First-principles data

Crystal & Case & Functional & Hg charge in Knizia's intrinsic atomic orbital scheme [e] & IAO fragment charge of the NO$_{3}$ ligand [e] & Average intrinsic atomic orbital (IAO) charge per coordinated water molecule [e] & IAO partial charge of the OH ligand [e] & Partial charge on the most positive H atom from intrinsic atomic orbital analysis [e] \\
\hline
[Hg(NO$_{3}$)(OH)(H$_{2}$O)$_{2}$] (solvent: water) & distorted seesaw, singlet, ligand bound by 1 O; ligand, in any protonation state: nitrate & ωB97M-V/SMD//B3LYP-D4 with no outer waters & 1.40 & -0.80 & 0.03 & -0.64 & 0.422 \\